First-principles data

one V atom on free-standing graphene with a six-atom hole (one ring) whose 6 rim atoms each carry one F, where it lands; r²SCAN+rVV10 (remark: this method missed its lab check); vertical distance from the sheet midplane: 1.80 Å
one He atom + pristine 1L-MoTe2 (1H phase, no substrate), at the bottom of the physisorption potential well; r²SCAN+rVV10; distance d from the membrane midplane: 5.52 Å; Bader charge on He: 0.00 e; d_min(guest He–sheet Te): 4.23 Å; maximum atomic displacement in the sheet: 0.00 Å; total spin magnetic moment: 0.00 μB
one Se atom on free-standing monolayer h-BN with a four-atom hole (one N and its three neighbours) whose 6 rim atoms are replaced by O, at a site away from the opening; r²SCAN+rVV10; distance d from the membrane midplane: 2.12 Å; off-center distance from the middle of the defect, parallel to the surface: 4.24 Å; d_min(guest Se–sheet N): 2.05 Å
one H atom on free-standing monolayer 1H-WSe2 lacking two Se atoms, one from each face and as near each other as possible, at the landing position; r²SCAN+rVV10; distance d from the membrane midplane: 1.01 Å; Bader charge on H: -0.44 e; PAW-sphere magnetic moment of H: 0.00 μB; d_min(guest H–sheet W): 1.92 Å; maximum atomic displacement in the sheet: 0.14 Å; total spin magnetic moment: 1 μB
single Ti atom on S-deficient freestanding monolayer 1T-ZrS2, with a closest pair of S atoms removed from the top and bottom surfaces, relaxed adsorption geometry; r²SCAN+rVV10 (remark: this method missed its lab check); vertical distance from the sheet midplane: 2.33 Å
V single atom on defective free-standing 1H-MoSe2 monolayer with one missing Mo atom, saddle-point geometry for through-sheet diffusion; r²SCAN+rVV10; vertical distance from the sheet midplane: 2.00 Å; Bader charge of V: 1.21 e; μ_V (Hirshfeld): 2.36 μB; total magnetic moment: 1 μB; minimum V–Se separation: 2.33 Å; E_def of the sheet: 0.89 eV
one C atom on free-standing monolayer 1H-WS2 lacking two S atoms, one from each face and as near each other as possible, TS geometry for crossing the membrane; r²SCAN+rVV10 (remark: bonds of the sheet break open); distance d from the membrane midplane: 0.00 Å; Bader charge on C: -1.38 e; PAW-sphere magnetic moment of C: 0.00 μB; d_min(guest C–sheet W): 1.94 Å; maximum atomic displacement in the sheet: 0.30 Å; distortion energy of the sheet: 1.63 eV